crystal & space group & system & theory & remark & result \\
\hline
Na5HCl4(100) & #139 & 7.8 Å thick film & DFT-HSE06 & - & electron affinity 1.57 eV \\
InGaSbAlAs4 & #82 & - & PET-OMat-S+D3(BJ) (machine-learned potential) & - & energy of formation -0.03 eV per atom \\
SrAsO3 & #12 & - & DFT-HSE06 & doubtful & hole mass (harmonic mean over directions) 0.602 m_e \\
HfSe3 & #11 & niobium at the selenium position (site 1 of 3), sublattice concentration 1/24 & rev-vdW-DF2 & - & calculated gap between filled and empty levels 0.000 eV \\